Crystal	Space group	System	Method	Remark	E_vac − E_VBM [eV]	measured
Ag1 Br3 (11-20) surface	R-3m, rhombohedral	film thickness 12.5 Å	HSE	-	6.90	-
KBS2 (potassium metathioborate)	R-3c, rhombohedral	(10-11) face, film thickness 10.7 Å	LDA	-	5.35	-
InAl3As4	P3m1	(11-20) surface, 10.2 Å film	HSE	-	5.67	-
Ga1 In1 Na2 Se4 (1 0 0) surface	I-4, tetragonal	film thickness 13.4 Å	optB88-vdW	-	5.64	-
Be1 Br4 Cu2 (1 0 0) surface	I-42m, tetragonal	film thickness 11.2 Å	HSE	-	6.90	-
Li2O (lithium oxide)	P4_2/mnm, tetragonal	(1 0 1) face, film thickness 12.4 Å	HSE	-	4.91	-
Ge1 Sc1 Se1 (1 0 0) surface	P4/nmm, tetragonal	film thickness 7.3 Å	r²SCAN	-	5.24	-
PbS (lead sulfide)	P2_1/m, monoclinic	(0 1 0) face, film thickness 8.0 Å	EV93	-	4.35	PbS (Fm-3m): ionisation energy 5 eV (photoemission threshold)
Au3 O2 Rb5 (1 0 0) surface	Pbam, orthorhombic	film thickness 14.6 Å	AM05	-	2.34	-
As3 Ga5 P1 Sb1 (0 1 0) surface	Cm, monoclinic	film thickness 4.0 Å	HISS+SOC	-	5.83	-
Hg1 In1 P1 Se1 (11-20) surface	R3m, rhombohedral	film thickness 12.6 Å	r²SCAN	-	5.56	-
Rb2CdFCl3	Immm	(100) surface, 11.1 Å film	HSE12s	-	6.94	-
As3 Ga5 N1 P1 (1 0 0) surface	Imm2, orthorhombic	film thickness 7.6 Å	r²SCAN	-	5.01	-
Na2MgSnSe4	I-4	(100) surface, 13.8 Å film	HISS	-	6.74	-
In5 N1 P2 Sb2 (11-20) surface	R3m, rhombohedral	film thickness 6.3 Å	HSEsol	doubtful: this k-mesh is coarse for a metal	5.31	-
KMnCl3 (potassium manganese chloride)	P4/mbm, tetragonal	(1 0 0) face, film thickness 6.9 Å	BEEF-vdW	not the ground state	5.44	-